r2SCAN gives an O vacancy with added H and F near the interface of amorphous HfO₂ on amorphous InGa₃Zn₂O₈ (0.2 Å into the a-HfO₂ from interface 1) (remark: one site in one model; shallow levels aren't counted) a stable charge across the gap of amorphous InGa3Zn2O8 of 2 e.
r2SCAN on r2SCAN+rVV10 geometries gives a Cl atom (bonded to W; one of 3 alike) of intact adsorbed WCl6 on bare RuAl(110) (coverage 1.00 per nm²) (remark: at best metastable, as a reacted form is lower) a Bader charge of Cl (ground state) of -0.46 e.
r2SCAN predicts that Ga substituting for C at the (111) coherent twin boundary in carbon (#227) (q = 0, including its carrier, as in heavily doped material) (remark: not checked against measurements) has a segregation energy (on the site nearest the fault plane, negative if bound) of -0.369 eV.
PBE0-D3(BJ) on r2SCAN+rVV10 geometries gives the reaction Ti-O + H2O → Ti-OH + H-O of one molecule with one Ti-O bond in amorphous phase of TiSi₂O₆ (local environment of one typical 1.81 Å bond: 4 O around the attacked Ti, 1 Si and 1 Ti on the leaving O, whose remaining bond makes 155° with that bond) (remark: the same calculation in r2SCAN+rVV10 missed its lab check on reaction energies; a learned potential made the glass; the search is unsure in glasses with a metal; the attacked bond doesn't fully break) a reaction energy (from the free gas and the empty glass, negative if favourable) of 0.17 eV.
rev-vdW-DF2//r2SCAN+rVV10 gives the reaction Hf* + PMe3(g) → Hf(PMe3)* at a top Hf atom (originally bonded to 5 F and 1 O) on amorphous HfO₂ film surface carrying 6.7 fluorine atoms per nm² (in-plane supercell area: 1.19 nm2) (remark: not checked against measurements; a state may be metastable; one patch of a glass that a learned potential made; the surface is metastable, as it has a lower form) a reaction energy of the ligand's uptake of -1.07 eV.
r2SCAN+rVV10 gives wurtzite AlN doped with 4.17% B on the cation sites ((0001)-oriented film at +3% biaxial strain, single Al₄₆B₂N₄₈ special quasirandom structure, monodomain) a clamped-ion piezoelectric constant e33 of -0.28 C/m², an internal-strain part of the piezoelectric constant e33 of 2.41 C/m² and a clamped-ion elastic constant C33 of 427 GPa.
PBEsol predicts that HgTaS₂ (#166) (geometry optimized at the r²SCAN level) (remark: without dispersion, so weakly bound layers or chains may lie too far apart; the lattice has imaginary phonons at 295 K in one or more functionals) has a product ρλ of resistivity and mean free path (constant mean free path, along a) of 14.2 ×10⁻¹⁶ Ω m², a product ρλ of resistivity and mean free path (constant mean free path, along c) of 84.4 ×10⁻¹⁶ Ω m² and a product ρλ of resistivity and mean free path (constant mean free path, from the conductivity's mean over directions) of 19.6 ×10⁻¹⁶ Ω m².
r2SCAN+rVV10 on r2SCAN geometries gives an additional Na atom in porous low-k organosilicate (SiCOH) containing two CH3 groups for every three Si (charge state q = 0, lowest-energy site per supercell, averaged over supercells) (remark: not checked against measurements; the glass is a bond-switching model) a solution energy (against bulk Na) of 0.68 eV and a solution energy (against a free Na atom) of -0.45 eV.
HSE06 on r2SCAN geometries predicts that an O atom (bonded to 3 In and 1 Zn; 2.67 Å from the defect) at interstitial H (charge -1; as H on metal; nearest metals In at 1.8 Å, Zn at 1.9 Å, Zn at 2.1 Å, Zn at 2.3 Å and In at 3.2 Å) in InGaZnO₄ quenched into the amorphous state at 3 K ps⁻¹ (remark: such values missed their lab check; a learned potential made the glass; usually not the lowest form at this charge; includes a lasting rearrangement of the glass) has a quadrupole coupling C_Q of ¹⁷O of 2.27 MHz.
r2SCAN on r2SCAN+rVV10 geometries predicts that reacted NH (turned into H2NO (with OH from the slab, on Si)) on α-SiO₂(0001) (quartz) with 9.7 geminal Si–OH groups per nm² (adsorbate coverage of 0.70 per nm²) (remark: other products may be lower) has a shift of the vacuum level by the adsorbate (relative to the adsorbate-free surface) of -0.20 eV.
PBEsol predicts that LuRhIn (#62) (r2SCAN-relaxed structure, b < a < c) has a ballistic conductance per area (across the (001) plane) of 0.264 ×10¹⁵ S/m², a ballistic conductance per area (across the (100) plane) of 0.410 ×10¹⁵ S/m², a ballistic conductance per area (across the (010) plane) of 0.556 ×10¹⁵ S/m², a ballistic conductance per area (across the (110) plane) of 0.536 ×10¹⁵ S/m², a ballistic conductance per area (across the (101) plane) of 0.362 ×10¹⁵ S/m² and a ballistic conductance per area (across the (011) plane) of 0.514 ×10¹⁵ S/m².
PBEsol on HSE06 geometries gives a vacancy of Zr in monoclinic ZrO2 (P21/c) (charge -3, spin 1/2, about C1 symmetry, nucleus: Zr with 7 O at 2.07 to 2.25 Å, 3.2 Å from the atom with the most spin) (remark: this charge is never the stable one; the isotropic part is numerically unsure by about 3 MHz; the isotropic part lacks core polarization) an isotropic ⁹¹Zr hyperfine coupling a of 2.42 MHz.
RPBE//rev-vdW-DF2 gives MoF* + H* → Mo* + HF* on an Si-terminated tetragonal-phase MoSi₂(112) slab (remark: this method puts whole depositions too far uphill) a reaction energy (each species adsorbed separately) of 2.02 eV.
optB88-vdW//PBE0-D3(BJ) predicts that the gas-phase reaction NCCHO → HCN + CO (remark: the same calculation in ωB97M-V missed its lab check on main-group barriers) has an activation enthalpy at 298 K (one step) of 247.9 kJ/mol.
rev-vdW-DF2 gives Al(N(CH3)3) adsorbed on Al-terminated θ-CuAl2(001) a net Bader charge on the adsorbate of 0.26 e, a work function change on adsorption (one adsorbate per 1.46 nm²) of -1.06 eV and a highest harmonic wavenumber of the adsorbate of 3034 cm-1.
r2SCAN+rVV10 with HSE06 band edges predicts that a silicon dopant on a selenium site (SiSe) in γ-indium monoselenide (Wyckoff 3a site with 3 In neighbours, mean distance 2.65 Å, chemical potentials set to the elemental phases) (remark: not checked against measurements) has a formation energy with Fermi level in mid gap of 3.37 eV and a most stable charge with Fermi level in mid gap of -1 e.
PBEsol gives Zn-Si co-doped h-BN-like AlN (8.33% Zn, 8.33% Si of cation sites), constrained to be planar (Al₄₀Zn₄Si₄N₄₈ SQS supercell, one configuration, coherent with wurtzite (0001) at -3% biaxial strain) (remark: not checked against measurements) a lattice constant a of 3.016 Å and a lattice constant c of 4.763 Å.
HSE06 + transition-state theory with r2SCAN prefactors predicts that oxygen vacancy (V_O) in a-Ga₂O₃ (structure 2, 180 atoms per cell) (remark: a learned potential made the glass; not checked against measurements) has an activation energy of the defect's diffusivity (charge +2, 100 to 400 °C) of 1.81 eV and a log10 of the diffusivity's Arrhenius prefactor in cm²/s (charge +2, 100 to 400 °C) of -1.6.
HSE06 gives L12 CuAu₃ (remark: not checked against measurements) a ballistic conductance per area (across the (001) plane) of 0.670 ×10¹⁵ S/m², a ballistic conductance per area (across the (110) plane) of 0.711 ×10¹⁵ S/m², a ballistic conductance per area (across the (111) plane) of 0.698 ×10¹⁵ S/m² and a ballistic conductance per area (mean over all planes) of 0.694 ×10¹⁵ S/m².
r2SCAN+rVV10 gives antipolar orthorhombic (Pbca) ZrO2 with Ge on 12.5% of the cation sites (stress-free, one quasi-random Zr28Ge4O64 cell) a mean Bader charge of Ge of 2.50 e, a mean Bader charge of Zr of 2.69 e and a mean Bader charge of O of -1.33 e.
ωB97X-D3(BJ) gives gaseous Zn(NHMe)2⁺ (doublet, cation of: bis(methylamido)zinc) a Hirshfeld charge on the Zn atom of 0.68 e, a least positive Hirshfeld charge on one methylamido ligand of -0.04 e, a most positive Hirshfeld charge on one methylamido ligand of 0.36 e, a Hirshfeld spin population on the Zn atom of 0.00, a lowest Hirshfeld spin population on one methylamido ligand of 0.17 and a highest Hirshfeld spin population on one methylamido ligand of 0.83.
HSE06 (partly with r2SCAN force constants) + T-matrix and Boltzmann transport predicts that a nitrogen dopant on an arsenic site (NAs) in c-boron arsenide (q = -1, S = 1/2, N relaxed off-site, no electron-phonon scattering, defect density 1e20 cm⁻³) (remark: the same calculation in r2SCAN missed its lab check on dopants that give free carriers; leaves out scattering by the defect's spin or reorientation; from a small supercell, whose images affect the defect strongly) has a mean phonon-defect scattering rate from the mass change alone (1.5 THz) of 0.13 ns⁻¹, a mean phonon-defect scattering rate from the mass change alone (2 THz) of 0.40 ns⁻¹, a mean phonon-defect scattering rate from the mass change alone (3 THz) of 1.9 ns⁻¹, a mean phonon-defect scattering rate from the mass change alone (4 THz) of 6.4 ns⁻¹, a mean phonon-defect scattering rate from the mass change alone (6 THz) of 36 ns⁻¹ and a mean phonon-defect scattering rate from the mass change alone (8 THz) of 65 ns⁻¹.
PBEsol ΔSCF on r2SCAN geometries gives a Zr atom (bonded to 1 H at 1.91 Å and 7 O at 2.11 to 2.44 Å; bonded to the added H; 2.8 Å into the orthorhombic Hf0.5Zr0.5O2 from the electrode's outer plane that the polarization points away from) at interstitial H (2.2 Å into the orthorhombic Hf0.5Zr0.5O2 from the electrode's outer plane that the polarization points away from) in a stack of orthorhombic Hf0.5Zr0.5O2 between TiN(111) electrodes with 5.6 more O per nm² (remark: atoms' shifts narrowly missed their lab check; one small model of the interface; the oxide has a head-to-head domain wall; a final state screened by an electron from the metal, up to 1 eV under the poorly screened one; the oxide's binding energies are probably too high) a difference of the Zr 3d binding energy from that of gaseous ZrF4 (the solid's counted from the Fermi level, and the gas's from the vacuum level) of -9.04 eV.
HSE06 + Boltzmann transport with a constant mean free path gives NiGa₅ (#140) (geometry optimized at the r²SCAN level) (remark: the same calculation in r2SCAN missed its lab check; the mean Hall coefficient's sign depends on the scattering that is assumed; so anisotropic that a polycrystal's value can lie far from the mean) an ordinary weak-field Hall coefficient at 295 K (negative if electron-like) (field along a) of -0.235 ×10⁻¹⁰ m³/C, an ordinary weak-field Hall coefficient at 295 K (negative if electron-like) (field along c) of -5.70 ×10⁻¹⁰ m³/C and an ordinary weak-field Hall coefficient at 295 K (negative if electron-like) (averaged over directions) of -2.06 ×10⁻¹⁰ m³/C.